First-principles data

Formula & Space group & Case & Theory & Remark & Substitution energy E_sub [eV] \\
\hline
Ba2SrMg & P4/mmm & Pb-on-Mg substitution, on 1 of 8 sublattice sites & optPBE-vdW & doubtful: it includes the strain energy of another functional's geometry & -1.22 \\
hexagonal LiO & - & Re-on-Li substitution (site 1 of 2), on 1 of 16 sublattice sites & SCAN & doubtful: it includes the strain energy of another functional's geometry & -3.37 \\
CuZn8 & I4/mmm & Mg-on-Zn substitution (next to 2 Cu and 10 Zn), on 1 of 24 sublattice sites & r²SCAN & - & -0.09 \\
Ag2HgSnS2Te2 & C2 & Tl-on-Hg substitution, on 1 of 4 sublattice sites & OFR2 & doubtful: it includes the strain energy of another functional's geometry & 0.20 \\
Co2Si & Pnma & Li-on-Co substitution (site 1 of 2), on 1 of 16 sublattice sites & PBEsol & - & 0.33 \\
Li2InAlSe4 & I-42m & Ti-on-In substitution, on 1 of 4 sublattice sites & HSE06 & doubtful: it includes the strain energy of another functional's geometry & -1.02 \\
AgCu5P & P4/mmm & Te-on-P substitution, on 1 of 4 sublattice sites & HSE06 & - & 0.83 \\
Fe6BGe2 & P-62m & Sb-on-Ge substitution, on 1 of 6 sublattice sites & HSE06 & doubtful: it includes the strain energy of another functional's geometry & 1.20 \\
W3MoS7Se & Pm & Br substituting for S (site 6 of 7), 1 in 28 & HSE06 & doubtful: it includes the strain energy of another functional's geometry & 2.49 \\
Ti6Ir7Al16 & Fm-3m & Ta-on-Ti substitution, on 1 of 6 sublattice sites & HSE06 & - & -0.04 \\
Nb5Si4 & P63/mcm & Ge substituting for Si (8-fold site), 1 in 16 & PET-OMat-S (machine-learned potential) & - & 0.59 \\
Ti5Al2CN2 & R-3m & Bi-on-Ti substitution (next to 6 N), on 1 of 20 sublattice sites & HSE06 & doubtful: it includes the strain energy of another functional's geometry & 10.32 \\